At the HSE06 on r2SCAN geometries level, a Zn atom (bonded to 3 O; to 4 O without the defect; 2.26 Å from the defect) at an O vacancy (charge +2; the missing O was bonded to 4 Zn; nearest metals Zn at 2.3 Å, Zn at 2.7 Å, Zn at 2.8 Å, Zn at 3.4 Å and Zn at 3.7 Å) in amorphous Ga-Zn oxide (Ga:Zn = 1:5) (remark: such values missed their lab check; a learned potential made the glass) shows a quadrupole coupling C_Q of ⁶⁷Zn of 56.6 MHz.
According to LDA, P21/c Hf0.5Zr0.5O2 with 6.25% of the cations replaced by Mn, charge-balanced by O vacancies at 3.12% site concentration (unstressed, disorder represented by a single Hf15Zr15Mn2O62 quasirandom cell) (remark: not checked against measurements) has a shortest edge of the pseudocubic cell of 5.076 Å, a middle edge of the pseudocubic cell of 5.146 Å and a longest edge of the pseudocubic cell of 5.234 Å.